First-principles data

LiCuNiF6 in R-3; r²SCAN+rVV10; magnetization M 0.00 μB/atom